{"compound": "monoclinic Si2GeO6", "space_group": "C2, monoclinic", "system": "[100] axis strained uniaxially by +1.5%", "method": "PBE", "remark": "doubtful", "shortest Ge–neighbor distance in the first coordination shell [Å]": 1.753, "longest Ge–neighbour distance in the first coordination sphere [Å]": 1.754}
{"compound": "monoclinic Pb2SiGe3", "space_group": "Cm, monoclinic", "method": "PBEsol", "shortest Ge–neighbor distance in the first coordination shell [Å]": 2.409, "longest Ge–neighbour distance in the first coordination sphere [Å]": 2.726}
{"compound": "Te2GeO6", "space_group": "P21/c", "method": "PBEsol", "shortest Ge–neighbor distance in the first coordination shell [Å]": 1.890, "longest Ge–neighbour distance in the first coordination sphere [Å]": 1.906}
{"compound": "monoclinic GeSiN2O", "space_group": "Cc, monoclinic", "method": "PBEsol", "shortest Ge–neighbor distance in the first coordination shell [Å]": 1.765, "longest Ge–neighbour distance in the first coordination sphere [Å]": 1.833}
{"compound": "monoclinic Ge5SiN8", "space_group": "Pm, monoclinic", "method": "PBE", "shortest Ge–neighbor distance in the first coordination shell [Å]": 1.836, "longest Ge–neighbour distance in the first coordination sphere [Å]": 1.888}
{"compound": "monoclinic Ge2Sb2Te5", "space_group": "Cm, monoclinic", "method": "PBEsol", "shortest Ge–neighbor distance in the first coordination shell [Å]": 2.739, "longest Ge–neighbour distance in the first coordination sphere [Å]": 3.211}
{"compound": "monoclinic Ge8Si7C", "space_group": "Cm, monoclinic", "method": "LDA", "shortest Ge–neighbor distance in the first coordination shell [Å]": 2.034, "longest Ge–neighbour distance in the first coordination sphere [Å]": 2.455}
{"compound": "monoclinic GeSi3O8", "space_group": "C2, monoclinic", "method": "r2SCAN", "shortest Ge–neighbor distance in the first coordination shell [Å]": 1.738, "longest Ge–neighbour distance in the first coordination sphere [Å]": 1.739}
{"compound": "monoclinic SnGeSi2O8", "space_group": "Pm, monoclinic", "method": "PBE", "shortest Ge–neighbor distance in the first coordination shell [Å]": 1.881, "longest Ge–neighbour distance in the first coordination sphere [Å]": 1.946}
{"compound": "monoclinic RuPtGeSi", "space_group": "P2_1, monoclinic", "system": "+3% biaxial strain parallel to (010)", "method": "PBE", "remark": "doubtful", "shortest Ge–neighbor distance in the first coordination shell [Å]": 2.529}
{"compound": "trigonal CdGeN2", "space_group": "P3m1, trigonal", "system": "+1% biaxial strain parallel to (0001)", "method": "PBE", "remark": "doubtful", "shortest Ge–neighbor distance in the first coordination shell [Å]": 1.789, "longest Ge–neighbour distance in the first coordination sphere [Å]": 1.789}
{"compound": "orthorhombic GeSc2SeTe3", "space_group": "Imm2, orthorhombic", "system": "[010] axis strained uniaxially by +1.6%", "method": "r2SCAN", "remark": "doubtful", "shortest Ge–neighbor distance in the first coordination shell [Å]": 2.797, "longest Ge–neighbour distance in the first coordination sphere [Å]": 3.173}
{"compound": "monoclinic Ge9Si2C5", "space_group": "Pm, monoclinic", "method": "PBEsol", "shortest Ge–neighbor distance in the first coordination shell [Å]": 1.909, "longest Ge–neighbour distance in the first coordination sphere [Å]": 3.075}